First-principles data

| Crystal | Case | Method | Remark | Result |
|---|---|---|---|---|
| bare Cu(110) | reaction [C6H6N]* + HfCl4 → Cl* + [C6H6N]HfCl3* at a full inhibitor layer of aniline (bound by aniline → C6H6N* + ½ H2; 3.7 per nm²), 1.08 nm² cell, gas at 10 Pa | transition-state theory on rev-vdW-DF2//r2SCAN+rVV10 | not checked against measurements; the top may be a constrained point on the way into the layer; with estimated vibrations | log10 of the rate constant of the reaction from the adsorbed state in s⁻¹ (250 °C) 5.4 |
| TiN(100) (clean surface) | reaction [C5H4N]* + MoO2Cl2 → Cl* + [C5H4N]MoO2Cl* at a full inhibitor layer of pyridine (bound by pyridine → C5H4N* + ½ H2; 4.5 per nm²), 10 Pa gas pressure, 1.78 nm² cell | transition-state theory on optB88-vdW//r2SCAN+rVV10 | not checked against measurements; from a constrained structure, not a true saddle; the adsorbed precursor is ionized, so this holds only at about one per cell; the top may be a constrained point on the way into the layer; with estimated vibrations | log10 of the rate constant of the reaction from the adsorbed state in s⁻¹ (400 °C) -5.5 |
| Si0.5Ge0.5(100)-(2×1), with one H on each dimer atom | reaction Si3H8 → SiH(SiH3)2* + H* (opening one of the surface's Si-Ge bonds), 1.22 nm² cell, gas at 10 Pa | transition-state theory on HSE06-D3(BJ)//r2SCAN+rVV10 | r2SCAN+rVV10 missed its lab check on sticking probabilities; one random arrangement of the alloy; with estimated vibrations | log10 of the rate constant of the reaction from the adsorbed state in s⁻¹ (250 °C) -6.8 |
| W (110), bare | reaction ZrCp(NMe2)3 → Zr(C5H5)(NMe2)2* + NMe2* (ZrCp(NMe2)3 = (cyclopentadienyl)tris(dimethylamido)zirconium) at a full inhibitor layer of (dimethylamino)trimethylsilane (bound by SiMe3(NMe2) → SiC5H14N* + ½ H2; 2.0 per nm²), 10 Pa gas pressure, 1.48 nm² cell | transition-state theory on optB88-vdW//r2SCAN+rVV10 | not checked against measurements; an unconfirmed saddle; the inhibitors move aside, over an unknown barrier; with estimated vibrations | log10 of the rate constant of the reaction from the adsorbed state in s⁻¹ (250 °C) -18.8 |
| amorphous HfO2 surface bearing 6.7 OH groups per nm² | reaction O-H* + LaCp3 → O-La(C5H5)2* + CpH (LaCp3 = tris(cyclopentadienyl)lanthanum) at a full inhibitor layer of aniline (bound by aniline + OH* → C6H6N* + H2O; 4.2 per nm²), less one molecule per cell,, 10 Pa gas pressure, 1.19 nm² cell | transition-state theory on HSE06-D3(BJ)//r2SCAN+rVV10 | not checked against measurements; a surface atom is drawn up, over an unknown barrier; an unconfirmed saddle; one patch of a glass that a learned potential made; with estimated vibrations | log10 of the rate constant of the reaction from the adsorbed state in s⁻¹ (250 °C) -7.4 |
| Si(100)-(2×1), with one OH and one H on each dimer, and every OH on the same side of the row | reaction O-H* + HfCp(NMe2)3 → O-Hf(NMe2)3* + CpH (HfCp(NMe2)3 = (cyclopentadienyl)tris(dimethylamido)hafnium), 1.18 nm² cell, gas at 10 Pa | transition-state theory on ωB97M-V//r2SCAN+rVV10 | r2SCAN+rVV10 missed its lab check on sticking probabilities; a higher saddle may lie on the way; a lower path may exist; with estimated vibrations | log10 of the rate constant of the reaction from the adsorbed state in s⁻¹ (250 °C) 2.6 |
| Ru(0001), with a quarter layer of O in hcp hollows (2×2) | reaction [C4H9S]* + Ru(EtCp)2 → EtCp* + [C4H9S]Ru(EtCp) (Ru(EtCp)2 = bis(ethylcyclopentadienyl)ruthenium) at a full inhibitor layer of butanethiol (bound by BuSH → C4H9S* + ½ H2; 5.7 per nm²), less one molecule per cell,, 1.76 nm² cell, gas at 10 Pa | transition-state theory on optB88-vdW//r2SCAN+rVV10 | not checked against measurements; an inhibitor lifts off the surface, over an unknown barrier; from a constrained structure, not a true saddle; the reference layer relaxed to a lower form; with estimated vibrations | log10 of the rate constant of the reaction from the adsorbed state in s⁻¹ (250 °C) -33.2 |
| 4H-SiC(0001):H (one Si–H bond per topmost Si) | reaction Si-H* + Ru(PhEt)(Et-chd) → Si-Ru(Et-chd)(PhEt·H)* (Ru(PhEt)(Et-chd) = (1-ethyl-1,4-cyclohexadiene)(ethylbenzene)ruthenium), 10 Pa gas pressure, 0.98 nm² cell | transition-state theory on optB88-vdW//r2SCAN+rVV10 | r2SCAN+rVV10 missed its lab check on sticking probabilities; a higher saddle may lie on the way; a lower path may exist; crowded by its periodic images; on the hexagonally stacked one of this polytype's two terraces; with estimated vibrations | log10 of the rate constant of the reaction from the adsorbed state in s⁻¹ (250 °C) -9.9 |
| amorphous Ta2O5 with 4.7 OH per nm², carrying the product of O-H* + Ru(cymene)(chd) → O-Ru(cymene)(chd·H)* | reaction Ru(cymene)(chd·H)* + H2 → RuH(cymene)(chd·H)* + H* (with that H on an atom that held the fragment), 1.27 nm² cell, gas at 10 Pa | transition-state theory on rev-vdW-DF2//r2SCAN+rVV10 | not checked against measurements; a lower path may exist; one patch of a glass that a learned potential made; the slab has a lower form; with estimated vibrations | log10 of the rate constant of the reaction from the adsorbed state in s⁻¹ (250 °C) 2.2 |
| amorphous SiO2 with 4.1 OH per nm² | reaction Ru(PhEt)(Et-chd) → Ru(PhEt)* + Et-chd (Ru(PhEt)(Et-chd) = (1-ethyl-1,4-cyclohexadiene)(ethylbenzene)ruthenium) at a full inhibitor layer of (dimethylamino)trimethylsilane (bound by SiMe3(NMe2) + H* → SiC3H9* + C2H7N; 2.8 per nm²), 1.45 nm² cell, gas at 10 Pa | transition-state theory on ωB97M-V//r2SCAN+rVV10 | not checked against measurements; a higher saddle may lie on the way; crowded by its periodic images; from a constrained structure, not a true saddle; one patch of a glass that a learned potential made; the constraint may raise the top; the slab has a lower form; the true top may be higher; with estimated vibrations | log10 of the rate constant of the reaction from the adsorbed state in s⁻¹ (250 °C) -21.5 |
| amorphous Al2O3 surface bearing 7.2 OH groups per nm² | reaction O-H* + Ru(EtCp)(dmpd) → O-Ru(dmpd)* + EtCpH (Ru(EtCp)(dmpd) = (2,4-dimethylpentadienyl)(ethylcyclopentadienyl)ruthenium), 10 Pa gas pressure, 1.11 nm² cell | transition-state theory on HSE06-D3(BJ)//r2SCAN+rVV10 | r2SCAN+rVV10 missed its lab check on sticking probabilities; crowded by its periodic images; one patch of a glass that a learned potential made; the slab has a lower form | log10 of the rate constant of the reaction from the adsorbed state in s⁻¹ (250 °C) -5.4 |
| amorphous MoO3 surface bearing 4.1 OH groups per square nanometer, a model of the native oxide on Mo metal | reaction O-H* + Ru(EtCp)2 → O-Ru(EtCp)* + EtCpH (Ru(EtCp)2 = bis(ethylcyclopentadienyl)ruthenium) at a full inhibitor layer of bis(dimethylamino)dimethylsilane (bound by SiMe2(NMe2)2 + H* → SiC4H12N* + C2H7N; 2.0 per nm²), less one molecule per cell,, 10 Pa gas pressure, 1.46 nm² cell | transition-state theory on HSE06-D3(BJ)//r2SCAN+rVV10 | not checked against measurements; from a constrained structure, not a true saddle; one patch of a glass that a learned potential made; the adsorbed precursor is ionized, so this holds only at about one per cell; with estimated vibrations | log10 of the rate constant of the reaction from the adsorbed state in s⁻¹ (250 °C) -9.8 |
| amorphous Si3N4 with 4.3 NH2 and 4.3 NH per nm² | reaction Ru(tmm)(CO)3 → Ru(tmm)(CO)2* + CO (Ru(tmm)(CO)3 = tricarbonyl(trimethylenemethane)ruthenium) at a full inhibitor layer of octylphosphonic acid (bound by OctPO3H2 + NH2* → PC8H18O3* + NH3; 4.3 per nm²), less one molecule per cell,, 1.16 nm² cell, gas at 10 Pa | transition-state theory on optB88-vdW//r2SCAN+rVV10 | not checked against measurements; a lower path may exist; a structure isn't fully relaxed; energies may be too low, as the slab itself rearranged; from a constrained structure, not a true saddle; its edge-sharing tetrahedra may be unusually reactive; one patch of a glass that a learned potential made; the reference layer relaxed to a lower form; the slab has a lower form; with estimated vibrations | log10 of the rate constant of the reaction from the adsorbed state in s⁻¹ (250 °C) -53.6 |
| bare cubic TaN(100), distorted | reaction [C4H12NSi]* + Ta(NMe2)5 → NMe2* + [C4H12NSi]Ta(NMe2)4* (Ta(NMe2)5 = pentakis(dimethylamido)tantalum) at a full inhibitor layer of bis(dimethylamino)dimethylsilane (bound by SiMe2(NMe2)2 → SiC4H12N* + C2H6N*; 1.3 per nm²), 1.54 nm² cell, gas at 10 Pa | transition-state theory on optB88-vdW//r2SCAN+rVV10 | not checked against measurements; from a constrained structure, not a true saddle; its electronic state is in doubt; the ideal slab's distortion is peculiar to this cell; with estimated vibrations | log10 of the rate constant of the reaction from the adsorbed state in s⁻¹ (250 °C) -46.5 |
| wurtzite ZnO(0001) surface hydroxylated with 5.6 OH/nm² at bridging sites | reaction HfCl4 → HfCl3* + Cl* at a full inhibitor layer of (dimethylamino)trimethylsilane (bound by SiMe3(NMe2) + H* → SiC3H9* + C2H7N; 2.8 per nm²), 10 Pa gas pressure, 1.44 nm² cell | transition-state theory on ωB97M-V//r2SCAN+rVV10 | not checked against measurements; the polar slab has an unscreened field; with estimated vibrations | log10 of the rate constant of the reaction from the adsorbed state in s⁻¹ (250 °C) 2.9 |
| Mo (110), bare | reaction [C4H7O]* + MoF6 → F* + [C4H7O]MoF5* at a full inhibitor layer of butanal (bound by butanal → C4H7O* + ½ H2; 5.9 per nm²), 10 Pa gas pressure, 1.54 nm² cell | transition-state theory on rev-vdW-DF2//r2SCAN+rVV10 | not checked against measurements; each molecule is taken to wait as the bound ion; from a constrained structure, not a true saddle; other bonds change too; the adsorbed precursor is ionized, so this holds only at about one per cell; the top may be a constrained point on the way into the layer; with estimated vibrations | log10 of the rate constant of the reaction from the adsorbed state in s⁻¹ (400 °C) -1.2 |
| Co (0001), bare | reaction Ru(EtCp)2 → Ru(EtCp)* + EtCp* (Ru(EtCp)2 = bis(ethylcyclopentadienyl)ruthenium) at a full inhibitor layer of trimethoxy(propyl)silane (bound by Si(nPr)(OMe)3 → SiC6H15O3* + ½ H2; 1.4 per nm²), 10 Pa gas pressure, 1.47 nm² cell | transition-state theory on rev-vdW-DF2//r2SCAN+rVV10 | not checked against measurements; from a constrained structure, not a true saddle; with estimated vibrations | log10 of the rate constant of the reaction from the adsorbed state in s⁻¹ (250 °C) 4.4 |
| Rh (111), bare | reaction HfCl4 → HfCl3* + Cl* at a full inhibitor layer of butanethiol (bound by BuSH → C4H9S* + ½ H2; 7.0 per nm²), less one molecule per cell,, 10 Pa gas pressure, 0.99 nm² cell | transition-state theory on rev-vdW-DF2//r2SCAN+rVV10 | not checked against measurements; from a constrained structure, not a true saddle; its electronic state is in doubt; r2SCAN+rVV10's magnetism here may be an artefact; the inhibitors move aside, over an unknown barrier; the reference layer relaxed to a lower form; the top may be a constrained point on the way into the layer; with estimated vibrations | log10 of the rate constant of the reaction from the adsorbed state in s⁻¹ (250 °C) -19.5 |
| hydroxylated monoclinic ZrO2(-111), with 4.5 bridging OH per nm², carrying the product of O-H* + Ru(EtCp)(dmpd) → O-Ru(EtCp)* + Hdmpd | reaction Ru(EtCp)* + H2 → RuH* + EtCpH, 10 Pa gas pressure, 1.33 nm² cell | transition-state theory on rev-vdW-DF2//r2SCAN+rVV10 | not checked against measurements; a barrierless path may exist; from a constrained structure, not a true saddle; includes a rearrangement of the surface; with estimated vibrations | log10 of the rate constant of the reaction from the adsorbed state in s⁻¹ (250 °C) 10.6 |
| a-TiO2 (4.1 OH/nm²) bearing O-MoH(C5H5)2* formed by O-H* + Cp2MoH2 → O-MoH(C5H5)2* + H2 | reaction MoH(C5H5)2* + H2 → MoH2(C5H5)* + CpH, 10 Pa gas pressure, 1.46 nm² cell | transition-state theory on HSE06-D3(BJ)//r2SCAN+rVV10 | not checked against measurements; a lower path may exist; one patch of a glass that a learned potential made; the adsorbed and transition states count from slightly different forms of the surface; the reference surface relaxed to a lower form; the surface rearranged as it relaxed; with estimated vibrations | log10 of the rate constant of the reaction from the adsorbed state in s⁻¹ (250 °C) -5.7 |